Calculated properties

- SiO2(101) (α-cristobalite, single SiOH: 4.9 nm⁻²), O atom (in ClH3MoO3; bonded to H and Mo; accepting an H bond from O; one of 2 alike) of the adsorbed product of the step O-MoCl2(OH)2* + H2O → O-MoCl(OH)3* + HCl (earlier: MoCl5 binds at O-H and loses Cl as HCl, then H2O replaces the grafted group's Cl with OH, releasing HCl (twice)), coverage 0.61 per nm²: HSE06 ΔSCF on r2SCAN+rVV10 geometries (remark: its lab check passed, but had no case like this; the product may have lower forms) binding energy Eb of the oxygen 1s level with respect to the vacuum level of the surface without adsorbates (calibrated to one measured line) 537.39 eV, O 1s core-level shift with respect to the substrate line -0.56 eV